Calculated properties

According to r²SCAN+rVV10 with HSE06 band edges, a Rh(111) coating on PbF$_2$(110) (fluorite structure) has an electron Schottky barrier of 2.75 eV. According to r2SCAN, Ni$_2$Si/Si(111), with Se segregated at the interface has an interfacial energy of 0.81 J m-2. According to r²SCAN+rVV10, Pm-3m MgAu(110) on Fm-3m CrN(100) (remark: this method failed a lab check: work of separation) has a work of interfacial separation of 1.34 J m-2. According to r²SCAN+rVV10 with HSE06 band edges, InAs(110) (F-43m) covered by GeO$_2$(110) (P4$_2$/mnm) has a band offset VBM(GeO$_2$) − VBM(InAs) of -2.78 eV and a band offset CBM(GeO$_2$) − CBM(InAs) of 0.68 eV. According to r²SCAN+rVV10, an AlInN$_2$(100) (Pmc2$_1$) [wurtzite (11-20)]/SrF$_2$(110) (Fm-3m) junction has a work of interfacial separation of 1.06 J m-2, a shortest interfacial contact distance of 1.78 Å and an interface dipole potential step ΔV of 2.62 eV. At the r²SCAN+rVV10 level, a Pd$_7$Se$_2$(100) (P2$_1$/c)/PtCoO$_2$(0001) (R-3m) junction shows a work of interfacial separation of 3.89 J m-2, a shortest interfacial contact distance of 2.36 Å and a contact potential V$_c$ of -0.10 eV. According to r²SCAN with HSE06 band edges, ZrNi/H-terminated diamond(100) (remark: this method failed its lab check) has an electron Schottky barrier of 4.05 eV and a hole Schottky barrier of 1.25 eV. At the r²SCAN+rVV10 with HSE06 band edges level, P-3m1 PtS2(0001) on P63mc CdS(10-10) shows a band offset VBM(PtS$_2$) − VBM(CdS) of 0.52 eV and a band offset CBM(PtS$_2$) − CBM(CdS) of -0.47 eV. At the r²SCAN+rVV10 level, P63mc InN(10-10) on P63mc GaN(11-20) shows a work of separation (WoS) of 1.97 J m-2, a shortest interfacial contact distance of 1.54 Å and an interfacial dipole shift of -0.07 eV. According to r²SCAN with HSE06 band edges, the interface between Ta$_3$W and HfSiO$_4$ (remark: a learned potential made the glass; doubtful) has a hole Schottky barrier of 4.587 eV. According to r²SCAN with HSE06 band edges, the interface between crystalline Hf$_3$ZrN$_4$ and Al$_2$O$_3$, with 7 O/nm² at the interface (remark: a learned potential made the glass; doubtful) has a hole Schottky barrier of 3.822 eV. According to HSE06 + spin-orbit coupling, the GaAs/In$_x$Ga$_{1-x}$P (x = 0.4375) interface (substrate: GaAs(001)) has a band offset CBM(In$_{0.4375}$Ga$_{0.5625}$P) − CBM(GaAs) of 0.191 eV, a band offset VBM(GaAs) − VBM(In$_{0.4375}$Ga$_{0.5625}$P) of 0.460 eV, a calculated bandgap of GaAs of 1.304 eV and a calculated bandgap of In$_{0.4375}$Ga$_{0.5625}$P of 1.955 eV. According to r²SCAN+rVV10, C2/m Ta2Te3(20-1) on F-43m ZnSe(110) has a shortest interfacial contact distance of 3.51 Å and an interface dipole potential step ΔV of -0.07 eV. According to r²SCAN+rVV10, a Bi(0001) coating on Ni$_2$B(112) (CuAl2 structure) has a work of separation (WoS) of 1.67 J m-2, a work of adhesion (capped at twice the metal surface energy) of 0.62 J m-2, a Young contact angle θ$_Y$ of 0 ° and an interfacial distance of 1.32 Å. According to r²SCAN+rVV10 with HSE06 band edges, P-62m Yb3Si5(10-10) on R-3c Al2O3(0001) (remark: this method failed a lab check: a barrier's change between two metals on one substrate) has an electron Schottky barrier of 3.02 eV and a hole Schottky barrier of 5.17 eV. At the r²SCAN+rVV10 level, a RuO$_2$(100) (P4$_2$/mnm)/SrCN$_2$(01-12) (R-3m) junction (remark: this method failed a lab check: work of separation) shows a work of interfacial separation of 0.90 J m-2. At the HSE06 level, Sn substituting for Si at the NiSi(101)/Si(111) interface (at a coverage of 1.95 × 10¹⁴ atoms cm⁻²) (remark: an idealized interface; the same calculation in r2SCAN failed its lab check) shows an n-type Schottky barrier height of 0.49 eV and a p-type SBH of 0.67 eV. At the r2SCAN level, Ni$_2$Si/Si(111), with Hf segregated at the interface shows an interfacial energy of 0.29 J m-2. According to r2SCAN, Ti in place of Ni at the interface of NiSi(100) on Si(111) (1.3×10¹⁴ per cm²) (remark: another sort of site lies lower; the contact is strongly strained; an idealized interface; this method failed its lab check) has a ΔE$_{seg}$ (NiSi bulk → interface) of -0.61 eV. At the r²SCAN+rVV10 level, P63/mmc Zr(0001) on F-43m CuCl(110) shows a shortest interfacial contact distance of 2.60 Å and an interface dipole potential step ΔV of -0.41 eV. According to r²SCAN+rVV10 with HSE06 band edges, Fm-3m Co(100) on Pnma CaTiO3(010) (remark: this method failed a lab check: a barrier's change between two metals on one substrate) has an electron Schottky barrier of 0.59 eV and a hole Schottky barrier of 3.34 eV. At the r²SCAN+rVV10 level, a ZrN(100) (Fm-3m)/FeF$_2$(001) (P4$_2$/mnm) junction shows a shortest interfacial contact distance of 2.03 Å and an interface dipole potential step ΔV of -1.46 eV. At the r²SCAN+rVV10 with HSE06 band edges level, MgO(100) (Fm-3m) covered by Bi$_2$Se$_3$(0001) (R-3m) shows a band offset VBM(Bi$_2$Se$_3$) − VBM(MgO) of 0.81 eV. At the HSE06 level, In_Si at the GaP/Si(001) heterointerface (at a coverage of 1.69 × 10¹⁴ atoms cm⁻²) shows an E$_{seg}$ (from bulk Si) of -0.91 eV. At the r²SCAN with HSE06 band edges level, Hf/ZnSe(001) (remark: this method failed a lab check: a barrier's change between two contacts on one III–V crystal; this method failed a lab check: a barrier's change between two nitrides or other such compounds on Si or Ge) shows an electron Schottky barrier of 1.02 eV and a hole Schottky barrier of 1.27 eV. According to a dielectric-dependent hybrid + spin-orbit coupling, the SrTiO$_3$/K$_{0.5}$Na$_{0.5}$Ta$_{0.5}$Nb$_{0.5}$O$_3$ interface (substrate: K$_{0.5}$Na$_{0.5}$Ta$_{0.5}$Nb$_{0.5}$O$_3$(001)) has a band offset VBM(SrTiO$_3$) − VBM(K$_{0.5}$Na$_{0.5}$Ta$_{0.5}$Nb$_{0.5}$O$_3$) of 0.338 eV, a calculated bandgap of SrTiO$_3$ of 3.428 eV and a calculated bandgap of K$_{0.5}$Na$_{0.5}$Ta$_{0.5}$Nb$_{0.5}$O$_3$ of 3.460 eV. At the r²SCAN+rVV10 with dielectric-dependent hybrid r²SCAN band edges level, CuAlTe$_2$(110) (I-42d) covered by InAs(110) (F-43m) (remark: this method missed its lab check) shows a band offset CBM(InAs) − CBM(CuAlTe$_2$) of -1.90 eV. At the r2SCAN level, PdSi/Si(100) shows an interfacial energy of 1.03 J m-2. At the r²SCAN+rVV10 level, TiAl(101) on Mg-ended KMgF3(001) (cubic perovskite structure) shows an interfacial distance of 2.30 Å. At the r2SCAN level, YZn/diamond(110) shows an interfacial energy of 3.38 J m-2. According to r²SCAN+rVV10, a Sr$_3$P$_4$(110) (Fdd2)/LiH(100) (Fm-3m) junction has a work of interfacial separation of 0.44 J m-2, a shortest interfacial contact distance of 2.42 Å and an interface dipole potential step ΔV of -0.13 eV. At the HSE06 level, interstitial Cu at the Si$_{0.75}$Ge$_{0.25}$/Si(001) interface (at a coverage of 1.69 × 10¹⁴ atoms cm⁻²) (remark: the alloy is an ordered stand-in) shows a relative energy of an interstitial in bulk silicon (main interface site as zero) of 0.02 eV, a ΔE (main interface site → interfacial interstitial site) of 0.00 eV and an interstitial energy in the Si$_{0.75}$Ge$_{0.25}$ interior with respect to the main interface site of 0.07 eV.